First-principles data

formula, case, method, remark, desorption energy of the etch product [eV]
"fluorinated monoclinic ZrO2(-111), with 18.0 F per nm²", "reaction ZrBr2* + 2 F* → Zr vacancy + ZrF2Br2(g) at a top Zr atom (originally bonded to 6 F; already out on the surface, 6.4 Å from its lattice site), in a rebuilt form of the surface, 1.33 nm² cell", r²SCAN+rVV10, "not checked against measurements; the surface has many rebuilt forms, and lower ones may exist; the surface is metastable, as it has a lower form", 2.62
"α-AlF3(01-12), six-coordinated site", "reaction AlCl3* → Al vacancy + AlCl3(g) at a top Al atom (originally bonded to 6 F), surface area of 1.92 nm² per cell", HSE06-D3(BJ)//r²SCAN+rVV10, not checked against measurements; a state may be metastable, 3.65
amorphous ZrF4, "reaction ZrI4* → Zr vacancy + ZrI4(g) at a top Zr atom (originally bonded to 6 F), surface area of 1.39 nm² per cell", ωB97M-V//r²SCAN+rVV10, not checked against measurements; one site of one small amorphous model, 1.34